Computed values

Calculations on the (001) surface plane of delta-TaNi3 (9.0 Å thick film) with GGA-PBEsol yield a density of states within about 0.2 eV of the Fermi level of 0.610 states/eV per atom.
Calculations on a film, in (001) orientation, of HfNi (roughly 8 Å in thickness, outermost Hf sites occupied by Ti) with DFT-LDA yield a density of states within about 0.2 eV of the Fermi level of 1.085 states/eV per atom.